Calculated properties

1. α-AlF$_3$, nitrogen-for-fluorine substitution: DFT-r2SCAN (remark: the spin is unsure; this charge state isn't settled) local magnetic moment on the N atom in charge state +3, within its PAW sphere 0.63 μ_B, local magnetic moment on the N atom in charge state +1, within its PAW sphere 1.86 μ_B, local magnetic moment on the N atom in charge state 0, within its PAW sphere 1.25 μ_B, local magnetic moment on the N atom in charge state -1, within its PAW sphere 0.58 μ_B
2. HfO2 (space group P42/nmc), N on O's site: DFT-r2SCAN local magnetic moment on the N atom in charge state +4, within its PAW sphere 0.44 μ_B, local magnetic moment on the N atom in charge state +2, within its PAW sphere 0.55 μ_B